First-principles data

r²SCAN ΔSCF on r²SCAN+rVV10 geometries predicts that a C atom (bonded to O and Mo; C-O 1.15 Å, C-Mo 1.98 Å; one of 3 alike) of intact adsorbed Mo(CO)6 on pristine β-Si3N4(0001) (at a coverage of 0.67/nm²) (remark: not checked against measurements; the surface is metastable, as it has a lower form; at best metastable, as a reacted form is lower) has a C 1s binding energy shift referenced to the C bonded to O and Mo in gas-phase hexacarbonylmolybdenum of -0.97 eV, an initial-state part of the C 1s shift (relative to C bonded to O and Mo in gaseous hexacarbonylmolybdenum) of 0.30 eV and a final-state (screening) part of the C 1s shift (relative to C bonded to O and Mo in gaseous hexacarbonylmolybdenum) of -1.27 eV.
optB88-vdW//rev-vdW-DF2 predicts that the reaction TiCpCl3(g) + 3 SiH3Cl(g) → TiSi2(s) + CpH(g) + SiCl2(g) + 2 H2(g) + 4 HCl(g) (remark: this method missed its lab check, putting depositions too far uphill) has a reaction energy without zero-point or thermal corrections of 5.49 eV, a reaction free energy ΔG(T = 200 °C, p_i = 1 bar for each gas) of 3.00 eV, a reaction free energy ΔG(T = 300 °C, p_i = 1 bar for each gas) of 2.52 eV and a reaction free energy ΔG(T = 400 °C, p_i = 1 bar for each gas) of 2.03 eV.
harmonic transition-state theory on optB88-vdW//rev-vdW-DF2 predicts that bond scission in CH3OH* to give CH3* and OH* on Ru(10-15) with a pre-existing C2H5 adlayer of density 5.9 nm⁻² (1.35 nm² surface supercell) (remark: the same calculation in rev-vdW-DF2 missed its lab check on clean surfaces' barriers; the layer rearranges into a higher form than its reference, and a lower one may exist; the layer rearranges into a lower form than its reference; the layer has a lower arrangement that the search missed; the search may have missed a lower arrangement of the layer) has a log10(k_rev/s⁻¹) at 300 °C, per site at unit coverages of -4.4.
r²SCAN+rVV10 predicts that the band of the wag of NH2 bonded to Hf and Si (mixed with the rock of NH2 bonded to Si; Si-N stretch of NH2 bonded to Si; the lower in wavenumber of 2 such; one mode per cell) at the reacting site after the step N-H* + HfCl4 → N-HfCl3* + HCl on α-cristobalite SiO2(101) slab bearing 4.9 NH2 per square nanometer of surface (1.6 nm² supercell) (remark: such values missed their lab check in r2SCAN+rVV10; one of several forms of this termination; the product may have lower forms) has a harmonic vibrational frequency of 899 cm^-1.
r²SCAN with HSE06 band edges gives bismuth at the aluminum position in MgAl2O4 spinel (Fd-3m, no. 227) (remark: such peaks were too low in GaN) a peak photon energy emitted if electron capture by the +1 charge state is radiative of 3.39 eV.
harmonic transition-state theory on optB88-vdW//rev-vdW-DF2 predicts that hydrogen transfer from adsorbed SiHI to the Si-terminated HfSi(210) surface (b < c < a setting) to form adsorbed SiI (remark: the same calculation in rev-vdW-DF2 missed its lab check on barriers) has a log10(k_1/s⁻¹), forward step, T = 200 °C of 8.5, a log10(k_1/s⁻¹), forward step, T = 300 °C of 9.4, a log10(k_1/s⁻¹), forward step, T = 400 °C of 10.0 and a log10(k_rev/s⁻¹) at 300 °C, per site at unit coverages of 11.2.
PBE0-D3(BJ)/SMD//B3LYP-D4 gives the aqueous cleavage of the Si-O bond of Si(OH)2-O in the ring Si(OH)2O(SiH2O)4 (a cluster model of SiO2) by HF with HCl (3 further explicit waters, etchant at 1 mol/L, its parts already together, associative path) (remark: this method missed its lab check) a ΔG(separated reactants → reactant complex) at 25 °C of 12.4 kJ mol⁻¹, a G(TS1) − G(separated reactants) for Si–F bond formation with H transfer at 25 °C of 62.3 kJ mol⁻¹, a ΔG of the first intermediate (adduct) vs. separated reactants at 25 °C of 44.0 kJ mol⁻¹, a Gibbs free energy change from the separated reactants to the second intermediate, an adduct, at 25 °C of 41.1 kJ mol⁻¹, a ΔG‡ for Si-O bond cleavage via TS3 measured from the separated reactants at 25 °C of 45.8 kJ mol⁻¹ and a relative Gibbs energy of the post-reaction complex (25 °C, separated reactants as zero) of 2.2 kJ mol⁻¹.
harmonic transition-state theory on optB88-vdW//rev-vdW-DF2 gives the reaction AlH(CH3)2* → AlH(CH3)* + CH3* on Al-terminated Al3Ta(110) precovered with 8.6 CH3O per nm² (1.4 nm² surface supercell) (remark: the same calculation in rev-vdW-DF2 missed its lab check on clean surfaces' barriers; the layer has a lower arrangement that the search missed; the surface itself rearranges; the layer rearranges into a higher form than its reference, and a lower one may exist; only an estimate, as no saddle converged) a log10 γ (reaction probability per gas-phase collision with the surface, no blocking by the layer, 300 °C) of -11.8.